DFT results

Formula  Symmetry  Case  observed  Theory  Remark  Result
HfNbCGa  P6₃mc, #186  -  -  LDA  -  energy of formation -0.74 eV per atom
ordered Sn₀.₂Ge₀.₈Se₀.₈Te₀.₂  R3m, #160  +1.5% biaxial strain in the (0001) plane  -  SevenNet-l3i5 (machine-learned potential)  -  lowest optical phonon at the zone centre (negative if imaginary) 27.41 cm⁻¹
Sn₂ZrSe₆  R3̄, #148  -1.2% biaxial strain in the (0001) plane  -  HSE06+D3(BJ)  -  calculated smallest direct gap 1.162 eV; energy relative to the unstrained cell 2.835 meV/atom; mean in-plane stress, positive in tension -1.578 GPa
B3 beryllium telluride  -  -2.25% uniaxial strain along [110]  -  PBEsol+D3(BJ)+SOC  -  energy relative to the unstrained cell 3.892 meV/atom; uniaxial stress, positive in tension -2.622 GPa
Sr₂PtH₄  I4/mmm, #139  -1% biaxial strain in the (001) plane  -  optB88-vdW  -  energy relative to the unstrained cell 0.937 meV/atom; mean in-plane stress, positive in tension -1.009 GPa
FeBi2  Pnnm  -  -  BLYP  -  density of states within about 0.2 eV of the Fermi level 0.817 states/eV per atom; spin polarisation near the Fermi level -40.49 %; largest spin moment on one atom 1.755 μB
ordered Cd₀.₂₅Zn₀.₇₅Se  P4̄m2, #115  +1.5% biaxial strain in the (110) plane  -  Stillinger-Weber (force field)  -  energy relative to the unstrained cell 3.060 meV/atom; mean in-plane stress, positive in tension 1.372 GPa
Ba₂LaBiO₆  Fm3̄m, #225  -  Ba2LaBiO6 (monoclinic double perovskite, C2/m): optical gap 1.77 eV (powder, diffuse reflectance)  B1WC  -  calculated smallest direct gap 4.186 eV
Hf₂SnPtS₈  P3m1, #156  -  -  HSE06  -  calculated band gap 1.53 eV
wurtzite-stannite MgCu₂SiS₄  -  +1.5% biaxial strain in the (001) plane, other dimensions held  -  r2SCAN  without LO-TO splitting  top optical phonon 500 cm⁻¹
Cs2TlVSe4  I-42m  -1.5% uniaxial strain along [110]  -  r2SCANh  -  calculated band gap 2.50 eV
CuZn₂AlS₄  I4̄2m, #121  -  -  PBEsol  -  elastic constant C13 70.49 GPa; elastic constant C33 114.7 GPa; elastic constant C44 49.13 GPa; Poisson's ratio (Hill average) 0.316; longitudinal speed of sound in a polycrystal 5.815 km/s; transverse speed of sound in a polycrystal 3.016 km/s
ordered Al₀.₅Ga₀.₅N  P4̄m2, #115  3 + 3 superlattice  -  GW (G₀W₀@HSE06)  -  calculated band gap 4.64 eV
ordered MgSn₀.₅Si₀.₅O₃  R3, #146  -  -  PBEsol  -  energy of formation -2.50 eV per atom
ordered Mg₀.₂Hg₀.₈S₀.₂Te₀.₈  I4̄m2, #119  +1.5% biaxial strain in the (001) plane  -  PBEsol  -  energy relative to the unstrained cell 1.686 meV/atom; mean in-plane stress, positive in tension 0.547 GPa
AuAlS₂  I4̄2d, #122  -  -  mBJ  -  calculated band gap 1.67 eV
CsNaHgTe₂  I4̄m2, #119  -  -  r2SCAN  -  volume 36.6 Å³ per atom
In₂SnBr₂I₂  C2/m, #12  -  -  r2SCAN  -  bulk modulus 15 GPa
beryllium peroxide (BeO₂)  Pa3̄, #205  -  -  r2SCAN  -  lowest optical phonon at the zone centre (negative if imaginary) 353.1 cm⁻¹; mean electronic relative permittivity 3.520; long-wavelength refractive index (mean over directions) 1.876; birefringence (extraordinary less ordinary index) 0.000
Mo4As7P  P3m1  -  -  HSE06  doubtful: it includes the strain energy of another functional's geometry  energy of mixing from MoAs2 and MoP2 in the P-6m2 structure 6.985 meV/atom
ordered Ba₀.₅Ca₀.₅ZnSi  P3̄m1, #164  -  -  HSE06  -  elastic constant C33 64.61 GPa; elastic constant C44 38.75 GPa; Poisson's ratio (Hill average) 0.180; longitudinal speed of sound in a polycrystal 5.035 km/s; transverse speed of sound in a polycrystal 3.144 km/s; elastic Debye temperature 357.4 K
LaYInAl  Imm2, #44  -  -  vdW-DF3-opt1  -  calculated band gap 0.00 eV
CaMg₂CdO₄  Cmmm, #65  -3% biaxial strain in the (001) plane  -  DD-RSH-CAM  -  calculated smallest direct gap 6.168 eV
Na4BaAs2  R-3m  -  -  PBEsol  -  volume 26.5 Å³ per atom
geikielite (magnesium titanium trioxide)  R3̄, #148  +3% biaxial strain in the (11-20) plane  -  BEEF-vdW  -  energy relative to the unstrained cell 15.55 meV/atom; mean in-plane stress, positive in tension 7.726 GPa
ordered La₂S₂Te₀.₅Se₀.₅  C2/m, #12  -  -  r2SCAN  -  mean distance from Te to its 4 nearest neighbours 3.204 Å; mean distance from Se to its 4 nearest neighbours 3.117 Å
ScGaAlN₃  I4mm, #107  at 4 GPa  -  PET-OMAD-S (machine-learned potential)  -  volume 9.6 Å³ per atom
Cs₂SnClBr₅  I4mm, #107  on the lattice of Cs2GeClBr5  -  HSE06  -  mean distance to the nearest neighbour 2.855 Å; mean distance from the Sn site to its 6 nearest neighbours 2.587 Å
CsZnI3  Cmc21  at 1.5 GPa  -  PET-MAD-S 1.6 (machine-learned potential)  -  volume 38.9 Å³ per atom
Sr₂Au₄ZnAgAl₄  C2/m, #12  -  -  HSE06  -  energy of formation -0.52 eV per atom
TeCl3  Cm  at 4 GPa  -  HSE06+D3  without LO-TO splitting  top optical phonon 344 cm⁻¹
CsLiGeF₆  P312, #149  on the lattice of RbLiGeF6  -  B3LYP+SOC  -  calculated smallest direct gap 8.602 eV